Hf2ZrTi2N5 (space group Imm2) by PBEsol => electronic density of states near the Fermi level (within about 0.2 eV) 0.346 states/eV per atom
GaVS4 (space group Cmmm), under an applied pressure of 3 GPa by PBE (remark: doubtful) => electronic density of states near the Fermi level (within about 0.2 eV) 0.376 states/eV per atom
MnPtNi6 (space group Fm-3m), uniaxial [001] strain of +2.25% by PBE => electronic density of states near the Fermi level (within about 0.2 eV) 1.140 states/eV per atom, maximum local spin moment 3.405 Bohr magnetons
Ti2S3Se, free-standing 2D crystal by PW91 (remark: doubtful) => electronic density of states near the Fermi level (within about 0.2 eV) 0.157 states/eV per atom
NaTlIn2C2 (space group P-6m2) by LDA => electronic density of states near the Fermi level (within about 0.2 eV) 0.251 states/eV per atom
AgLi (space group P4/mmm) by r2SCAN => electronic density of states near the Fermi level (within about 0.2 eV) 0.280 states/eV per atom, ⟨vF⟩ 10.20 10⁵ m/s
TiHfSe2Te2 (space group Pm) by r2SCAN+rVV10 (remark: doubtful) => electronic density of states near the Fermi level (within about 0.2 eV) 0.215 states/eV per atom
HfZrAl6 (space group I4mm) by PBEsol => electronic density of states near the Fermi level (within about 0.2 eV) 0.282 states/eV per atom
NbMo (space group Cmmm) by RPBE => electronic density of states near the Fermi level (within about 0.2 eV) 0.619 states/eV per atom, ⟨vF⟩ 7.678 10⁵ m/s
Co2Ni2VGe (space group P3m1), under an applied pressure of 5 GPa by SCAN => electronic density of states near the Fermi level (within about 0.2 eV) 0.899 states/eV per atom
VSnS4, free-standing 2D crystal, biaxial in-plane strain ε = +1.5% by PBE => electronic density of states near the Fermi level (within about 0.2 eV) 0.393 states/eV per atom, spin polarisation of the electronic states near the Fermi level 65.86 %, maximum local spin moment 0.737 Bohr magnetons, E_strain 4.253 meV per atom, average in-plane stress (tensile positive) 1.214 N/m
WN (space group P6_3mc) by PBE => electronic density of states near the Fermi level (within about 0.2 eV) 0.696 states/eV per atom
rock salt HfC (space group Fm-3m) by WC+SOC => electronic density of states near the Fermi level (within about 0.2 eV) 0.140 states/eV per atom
MnFePtNi5 (space group Immm) by LDA => electronic density of states near the Fermi level (within about 0.2 eV) 0.860 states/eV per atom, spin polarisation of the electronic states near the Fermi level -26.00 %, maximum local spin moment 3.039 Bohr magnetons
NbMoCo6 (space group P-6m2) by r2SCAN (remark: doubtful) => electronic density of states near the Fermi level (within about 0.2 eV) 0.674 states/eV per atom, spin polarisation of the electronic states near the Fermi level -19.67 %, maximum local spin moment 0.967 Bohr magnetons
AgCuIn (space group P3m1) by PBE => electronic density of states near the Fermi level (within about 0.2 eV) 0.278 states/eV per atom, ⟨vF⟩ 10.54 10⁵ m/s
alpha′-FeCo by PBE => electronic density of states near the Fermi level (within about 0.2 eV) 0.719 states/eV per atom, spin polarisation of the electronic states near the Fermi level -61.63 %, maximum local spin moment 2.769 Bohr magnetons [lab value: ordered moment = 2.9 μB (for Fe)]
Nb5CN4 (space group R-3m), at 20 GPa by LDA => electronic density of states near the Fermi level (within about 0.2 eV) 0.406 states/eV per atom
HfNiSi2 (space group Pmn2_1), ε_biax = +2.25% in the (001) plane by LDA => electronic density of states near the Fermi level (within about 0.2 eV) 0.299 states/eV per atom
Mn3Al (space group I4/mmm), ε_biax = -1% in the (001) plane by optB86b-vdW => electronic density of states near the Fermi level (within about 0.2 eV) 1.004 states/eV per atom, ⟨vF⟩ 2.532 10⁵ m/s, spin polarisation of the electronic states near the Fermi level -45.88 %, maximum local spin moment 2.401 Bohr magnetons, E_strain 0.928 meV per atom, average of the two in-plane principal stresses (tension taken as positive) -1.245 GPa
Ti2VS2Se4 (space group P3m1) by LDA => electronic density of states near the Fermi level (within about 0.2 eV) 0.446 states/eV per atom, spin polarisation of the electronic states near the Fermi level 6.03 %, maximum local spin moment 0.626 Bohr magnetons
rock salt SnP by PW91 => electronic density of states near the Fermi level (within about 0.2 eV) 0.326 states/eV per atom, ⟨vF⟩ 13.70 10⁵ m/s
Hf2N (space group P42/mnm) by r2SCAN => electronic density of states near the Fermi level (within about 0.2 eV) 0.380 states/eV per atom
CrNbO4 (space group Cmmm), uniaxial [010] strain of +0.75% by PBE => electronic density of states near the Fermi level (within about 0.2 eV) 0.162 states/eV per atom, spin polarisation of the electronic states near the Fermi level 92.75 %, maximum local spin moment 2.326 Bohr magnetons, E_strain 0.625 meV per atom, uniaxial tensile stress (negative in compression) 2.353 GPa